{"formula": "monolayer SnSiS2 in the SnS structure, Si and S on top, Sn and S at the bottom", "case": "relaxed from a polar start", "xc": "LDA", "remark": "not checked against measurements; another form is lower than the polar one", "absolute VBM position (referenced to the vacuum above) [eV]": -5.364, "conduction band edge with respect to the vacuum level above the slab [eV]": -4.629}
{"formula": "CoCp(CO)2 adsorbed on W(110), with half a layer of O in threefold hollows (2×1)", "case": "coverage 0.88 per nm², reacted: split into CoC6H5O (on W) and CO (on W), 1 Co-C bond opened", "xc": "vdW-DF2", "remark": "not checked against measurements; other products may be lower", "adsorption energy of the reacted state relative to the gas-phase molecule (negative if exothermic) [eV]": -0.44}
{"formula": "silicon carbodiimide nitride", "sg": "Aea2", "case": "interstitial Mn atom", "xc": "HSE06", "remark": "a lower state may be missing; less sure for a partly filled d or f shell; the host's gap may be too narrow; this method missed its lab check", "(1-/2-) defect level above the top of the valence band [eV]": 4.45, "(1-/2-) defect level below the bottom of the conduction band [eV]": 1.34}
{"formula": "β-Si3N4(0001) with 6.0 Cl and 6.0 NH per nm²", "case": "etch step (*N)2SiCl2 + HCl(g) → (*N)SiCl3 + *NH (HCl breaking the Si-N back bond; once the site has reacted with 1 HCl; the site also has a dative bond to *NH2), 1.50 nm² cell", "xc": "RPBE//r²SCAN+rVV10", "remark": "not checked against measurements; includes the relief of any strain from the step before; other bonds change too", "product energy relative to the separated reactants [eV]": -1.41}
{"formula": "bare non-crystalline HfO2", "case": "surface Hf atom (bonded to 5 O, and to F of the adsorbate; 1.7 Å below the adsorbate-free surface's top heavy atom) beside reacted HF (split into F (on Hf) and H (on O)), coverage 0.84 per nm²", "xc": "r²SCAN ΔSCF on r²SCAN+rVV10 geometries", "remark": "its lab check passed, but had no case like this; one small patch, and a learned potential made the glass; its calibration, in a metal, may not carry over; other products may be lower; less sure for a transition metal in a compound", "BE(Hf 4f7/2) relative to E_vac of the surface prior to adsorption (single-line experimental calibration) [eV]": 22.10}
{"formula": "elementary step Si3H8* ⟶ SiH3SiH2* + SiH3* on NbSi2(10-12) (Si termination) precovered with 7.8 CH3/nm²", "case": "1.53 nm² cell", "xc": "harmonic transition-state theory on optB88-vdW//rev-vdW-DF2", "remark": "the same calculation in rev-vdW-DF2 missed its lab check on clean surfaces' barriers; the surface itself rearranges; the layer rearranges into a higher form than its reference, and a lower one may exist; the saddle has no imaginary mode on a rigid slab; may include a further rebuilding of the surface; further bonds break past the saddle", "common logarithm of the rate constant of the back reaction in s⁻¹ per site, at 300 °C and unit coverages": 0.3}
{"formula": "gaseous SiFBrI", "case": "name: bromofluoroiodosilyl radical", "xc": "G0W0@ωB97X-D3(BJ)//ωB97X-D3(BJ)", "remark": "not checked against measurements", "vertical ionization energy from occupied level 7 (counted from the HOMO, degenerate levels as one) [eV]": 12.8, "vertical ionization energy from occupied level 8 (counted from the HOMO, degenerate levels as one) [eV]": 14.9, "vertical ionization energy from occupied level 9 (counted from the HOMO, degenerate levels as one) [eV]": 15.4, "vertical ionization energy from occupied level 10 (counted from the HOMO, degenerate levels as one) [eV]": 16.4, "vertical ionization energy from occupied level 11 (counted from the HOMO, degenerate levels as one) [eV]": 18.8, "vertical ionization energy from occupied level 12 (counted from the HOMO, degenerate levels as one) [eV]": 21.9}
{"formula": "gas-phase ligand exchange Rh(CH2CHCH2)3 + Al(N(CH3)2)3 → Rh(CH2CHCH2)2(N(CH3)2) + Al(CH2CHCH2)(N(CH3)2)2", "xc": "ωB97X-D3(BJ)", "length of the new rhodium–nitrogen bond in the first reaction product [Å]": 1.98, "BO_Mayer(Rh–N) of the new bond in product 1": 0.66, "Rh Hirshfeld charge (first product) [e]": 0.40, "d(Al–C) of the new bond in the second product [Å]": 1.96, "Al-C Mayer BO (bond formed, product 2)": 1.14, "Hirshfeld charge of the aluminum atom in the second product [e]": 0.56}